Computed values

beta-N4Si3, titanium atom occupying a silicon lattice site paired with a vacancy on the nitrogen sublattice, charge -2, spin 1/2, on the N site with 3 Si at a mean 1.74 Å, about Cs symmetry, nucleus: Si with 4 N at 1.67 to 1.76 Å, 3.2 Å from the atom with the most spin, mean of 2 alike by PBEsol on HSE06 geometries (remark: the isotropic part lacks core polarization) → ²⁹Si isotropic hyperfine coupling constant -6.63 MHz, A_dip(²⁹Si) (A∥ = A_iso + 2A_dip) -0.45 MHz
H/Si0.5Ge0.5(100)-(2×1) with 1 H on every dimer atom, reaction Si-H* + TiCl4 → Si-TiCl3* + HCl (ligand exchange on a hydrogen-ended surface), 1.22 nm² simulation cell by transition-state theory on rev-vdW-DF2//r2SCAN+rVV10 (remark: not checked against measurements; one random arrangement of the alloy) → log10 of the reaction rate per free site in s⁻¹ from the gas at 1 Torr and 100 °C -13.5, log10 of the reaction rate per free site in s⁻¹ from the gas at 1 Torr and 200 °C -10.3, log10 of the reaction rate per free site in s⁻¹ from the gas at 1 Torr and 300 °C -8.1, log10 of the reaction rate per free site in s⁻¹ from the gas at 1 Torr and 400 °C -6.5, log10 of the surface reaction rate constant in s⁻¹, starting from the adsorbed state, at 100 °C -6.3, log10 of the surface reaction rate constant in s⁻¹, starting from the adsorbed state, at 200 °C -2.2
reaction Ru(cyclo[CCHCHCHCH])(Cp)* → Ru(Cp)* + cyclo[CCHCHCHCH]* on Ru(0001) by r2SCAN+rVV10//rev-vdW-DF2 (remark: the same calculation in rev-vdW-DF2 missed its lab check) → forward activation barrier from the adsorbed reactant 0.83 eV
perovskite cell of 4 SrTiO3 units with 1 of its titanium atoms replaced by zirconium, (001) film coherently strained to SrVO3, space group P4, pseudocubic axes a ≤ b, single domain, 0 K, constant strain by DFT-PBEsol (remark: the same calculation in r2SCAN+rVV10 missed its lab check; for one orientation of the dopants; the cell is polar, so this may be a frozen ferroelectric's response; omits the quantum motion that keeps real SrTiO3 non-polar) → out-of-plane differential permittivity averaged over fields from −1 to +1 MV/cm 43.8, out-of-plane induced polarization at 1 MV/cm (stiffer sense) 3.53 μC/cm², energy density ∫E dP on charging to 1 MV/cm in the stiffer of the two out-of-plane directions 1.72 J/cm³
oxygen-vacancy–hydrogen complex near the interface of an amorphous HfO2 film on amorphous In3GaZn2O8, 0.5 Å into the a-In3GaZn2O8 from interface 1 by DFT-HSE06 (remark: one site in one model; a lower structure may be missing; the passivant doesn't stay bonded at the defect; not checked against measurements) → E_b(H) referenced to H interstitial 6.3 Å inside a-In3GaZn2O8, bound > 0, E_F = E_V of a-In3GaZn2O8 -0.44 eV, E_b (positive if bound) vs. interstitial H 6.3 Å into amorphous In3GaZn2O8, E_F at mid-gap of amorphous In3GaZn2O8 -0.44 eV
CH3CHC/Co(0001) by RPBE//rev-vdW-DF2 (remark: the same calculation in rev-vdW-DF2 missed its lab check) → formation energy relative to CH4(g) and H2(g) 3.54 eV
SiCl3N(CH3)2(ads) on Mo3Si(110) with Si termination by detailed balance with unit sticking on r2SCAN+rVV10//rev-vdW-DF2 (remark: the same calculation in rev-vdW-DF2 missed its lab check on binding energies; an adsorbed state has a lower form, perhaps behind a barrier) → desorption rate constant at 200 °C, log10(k/s⁻¹) 9.0, desorption rate constant at 300 °C, log10(k/s⁻¹) 10.5, desorption rate constant at 400 °C, log10(k/s⁻¹) 11.4
P21/c HfO2 co-doped with 3.12% La on the cation sublattice and 1.56% F on the anion sublattice, zero stress, one Hf31LaO63F special quasirandom structure (SQS) by DFT-PBEsol → mean static relative permittivity at constant strain 18.5, smallest principal static relative permittivity, strain-clamped 15.2, middle principal static relative permittivity at fixed strain 19.2, highest principal static relative permittivity at constant strain 21.0
Al3Cu2 (space group P-3m1, No. 164), antisite aluminum on the copper sublattice by RPBE + dilute-defect thermodynamics with r2SCAN vibrations (remark: not checked against measurements) → log10 of the equilibrium defect concentration per lattice site at 400 °C in the stoichiometric crystal -7.1, log10 c_eq (per lattice site) at 400 °C, Al-rich by 0.2 at.% -7.1, log10 c_eq (per lattice site) at 400 °C, Cu-rich by 0.2 at.% -7.1
amorphous InGaZnO_x (In/Ga/Zn molar ratio 1/1/4), O atom (bonded to 1 In, 1 Ga and 1 Zn; 3.73 Å from the defect) at an O vacancy holding two H (charge +2; as one H on metal and a hydroxyl; the missing O was bonded to 1 Ga and 2 Zn; nearest metals Ga at 1.8 Å, Zn at 1.9 Å, Zn at 2.9 Å, Ga at 3.3 Å and Zn at 3.4 Å) by DFT-r2SCAN (remark: such values missed their lab check; a learned potential made the glass) → nuclear quadrupole coupling constant C_Q of ¹⁷O 5.09 MHz, quadrupolar asymmetry parameter η_Q 0.39
AlN, carbon atom occupying a nitrogen lattice site paired with a vacancy on the nitrogen sublattice, charge +2, atom: C with 4 Al at 1.85 to 1.94 Å, part of the defect by r2SCAN ΔSCF (remark: such values missed their lab check) → C 1s binding energy minus that of carbon substituting for nitrogen in charge state -1 1.96 eV, C 1s initial-state CLS vs. C_N (q = -1) 2.22 eV, final-state component of the C 1s CLS (vs. C_N with q = -1) -0.26 eV
reaction 1/2 [RhCl3]2(g) + 3/2 HCOOH(g) → Rh(s) + 3/2 CO2(g) + 3 HCl(g) by ωB97M(2) with measured sublimation enthalpies (remark: the same calculation in ωB97M-V missed its lab check) → ΔH_r at 298 K -2.50 eV